{"formula": "ScCu2N2I", "sg": "P-6m2", "case": "(11-20) surface, 8.1 Å film", "xc": "r2SCAN", "work function [eV]": 4.58}
{"formula": "Hg2AsI", "sg": "R3m", "case": "(11-20) surface, 4.4 Å film", "xc": "LDA", "surface energy [J/m²]": 0.16}